{"compound": "NbWMn₂", "space_group": "P4/mmm, No. 123", "system": "P4/mmm ordering, 67% unlike pairs", "method": "r²SCAN", "heat of formation [eV atom⁻¹]": 0.15}
{"compound": "CsAsCl₆", "space_group": "F4̄3m, No. 216", "method": "SCAN", "heat of formation [eV atom⁻¹]": -1.07}
{"compound": "Rb₂TiBr₄I₂", "space_group": "C2/m, No. 12", "method": "BEEF-vdW", "heat of formation [eV atom⁻¹]": -1.57}
{"compound": "ordered La₂In₀.₅Ga₀.₅N", "space_group": "P6̄m2, No. 187", "method": "LDA", "heat of formation [eV atom⁻¹]": -0.94}
{"compound": "CdSnSTe", "space_group": "R3m, No. 160", "method": "r²SCAN", "heat of formation [eV atom⁻¹]": -0.40}
{"compound": "SrGeV₂O₈", "space_group": "P3̄, No. 147", "method": "r²SCAN", "heat of formation [eV atom⁻¹]": -2.58}
{"compound": "A15 V₃Sn", "space_group": "Pm3̄n, No. 223", "method": "GGA-PBEsol", "heat of formation [eV atom⁻¹]": -0.11, "lab value": "formation enthalpy -66.9 kJ/mol (cubic, 298 K)"}
{"compound": "NiPt3Se4", "space_group": "Fmmm", "method": "AM05", "remark": "doubtful: it includes the strain energy of another functional's geometry", "heat of formation [eV atom⁻¹]": -0.02}
{"compound": "BaGeBr6", "space_group": "Fm-3m", "method": "GGA-PBEsol", "heat of formation [eV atom⁻¹]": -1.09}
{"compound": "Ba₄TeSI₂", "space_group": "Imma, No. 74", "method": "HSE", "remark": "doubtful: it includes the strain energy of another functional's geometry", "heat of formation [eV atom⁻¹]": -1.85}
{"compound": "TlInCuCl2Br2", "space_group": "Cmmm", "method": "GGA-PBEsol", "heat of formation [eV atom⁻¹]": -0.72}
{"compound": "rhombohedral nickel carbide", "method": "AM05", "remark": "doubtful: it includes the strain energy of another functional's geometry", "heat of formation [eV atom⁻¹]": 0.01, "lab value": "Ni3C (hexagonal, R-3c): formation enthalpy 36 kJ/mol (298 K)"}
{"compound": "HgAsP", "space_group": "R3m, No. 160", "method": "GGA-PBEsol", "heat of formation [eV atom⁻¹]": 0.09}
{"compound": "Nb2SnTe6", "space_group": "C2/m", "method": "rev-vdW-DF2", "heat of formation [eV atom⁻¹]": -0.23}
{"compound": "SrPdSe", "space_group": "I4₁md, No. 109", "method": "GGA-PBEsol", "heat of formation [eV atom⁻¹]": -1.21}
{"compound": "Cu₄Co₃IrTe₈", "space_group": "R3̄m, No. 166", "method": "r2SCAN+rVV10", "heat of formation [eV atom⁻¹]": 0.07}
{"compound": "Cd₂LaNi", "space_group": "Cmcm, No. 63", "method": "r²SCAN", "heat of formation [eV atom⁻¹]": -0.37}
{"compound": "Sc₆Sn₂N", "space_group": "P3̄m1, No. 164", "method": "SevenNet-0 (machine-learned potential)", "heat of formation [eV atom⁻¹]": -0.92}
{"compound": "ScZr₂NbC₄", "space_group": "Imma, No. 74", "method": "PET-OMAD-S (machine-learned potential)", "heat of formation [eV atom⁻¹]": -0.77}
{"compound": "Sc₂RuAlO₆", "space_group": "R3̄, No. 148", "method": "WC", "remark": "doubtful: it includes the strain energy of another functional's geometry", "heat of formation [eV atom⁻¹]": -2.78}
{"compound": "Rh₄Ni₂In₂BC", "space_group": "I4/mmm, No. 139", "method": "PET-OMat-S (machine-learned potential)", "heat of formation [eV atom⁻¹]": -0.24}
{"compound": "Cd₇S₅SeTe", "space_group": "R3m, No. 160", "method": "r²SCAN", "heat of formation [eV atom⁻¹]": -0.73}
{"compound": "La2YMn4Sn4", "space_group": "Immm", "method": "PET-OMat-S (machine-learned potential)", "remark": "not the ground state", "heat of formation [eV atom⁻¹]": -0.33}
{"compound": "Al₅InNP₃As₂", "space_group": "Pm, No. 6", "method": "LDA", "remark": "doubtful: it includes the strain energy of another functional's geometry", "heat of formation [eV atom⁻¹]": -0.47}
{"compound": "CrFe2Rh", "space_group": "I-4m2", "method": "RPA@PBEsol", "remark": "doubtful: it includes the strain energy of another functional's geometry", "heat of formation [eV atom⁻¹]": 0.01}
{"compound": "IrCo₄", "space_group": "I4/m, No. 87", "method": "LDA", "remark": "doubtful: it includes the strain energy of another functional's geometry", "heat of formation [eV atom⁻¹]": 0.05}
{"compound": "AgSbTe₂ (silver antimony telluride)", "space_group": "Amm2, No. 38", "method": "PET-MAD-S 1.6 (machine-learned potential)", "heat of formation [eV atom⁻¹]": -0.03, "lab value": "AgSbTe2 (Fm-3m): formation enthalpy -44.5 kJ/mol (298 K, EMF)"}
{"compound": "NbPd", "space_group": "P4/nmm, No. 129", "method": "PET-MAD-S 1.6 (machine-learned potential)", "heat of formation [eV atom⁻¹]": -0.34}
{"compound": "TaMoSi₂C₄", "space_group": "P3m1, No. 156", "method": "SCAN", "remark": "doubtful: it includes the strain energy of another functional's geometry", "heat of formation [eV atom⁻¹]": 0.09}
{"compound": "Ba₂MgAs₂", "space_group": "Cmc2₁, No. 36", "method": "r²SCAN", "heat of formation [eV atom⁻¹]": -1.27}
{"compound": "W3ReO12", "space_group": "I4mm", "method": "GGA-PBEsol", "heat of formation [eV atom⁻¹]": -2.06}
{"compound": "Bi₂LaInO₆", "space_group": "R3, No. 146", "method": "HSE", "heat of formation [eV atom⁻¹]": -1.84}